First-principles data

wurtzite AlN (P63mc), Au on Al's site, charge +2, spin 1, about C3v symmetry, nucleus: Al with 4 N at 1.86 to 1.89 Å, 1.89 Å from the atom with the most spin, mean of 6 alike by HSE06 -> quadrupole coupling constant C$_{Q}$(²⁷Al) 4.92 MHz, EFG asymmetry parameter η 0.61, net unpaired spin inside the atomic Voronoi polyhedron 0.005 electrons, net s-electron spin within the atom's projector augmented-wave sphere -0.001 electrons, net p-electron spin within the atom's projector augmented-wave sphere -0.001 electrons, integrated d spin density inside the atomic PAW sphere 0.005 electrons